{"compound": "Lu3MgAs3Te", "space_group": "P-3m1", "method": "hybrid DFT (HSE06)", "computed bandgap [eV]": 0.00}